Calculated properties

Ga₂Nb₃C(001) slab in #213, 3.5 Å film
functional: r2SCAN+D3(BJ)
γ_surf: 2.85 J m⁻²

Pd6Sb2P in P-62m, (10-10) surface, 12.0 Å film
functional: HSEsol
remark: doubtful: it includes the strain energy of another functional's geometry
γ_surf: 0.84 J m⁻²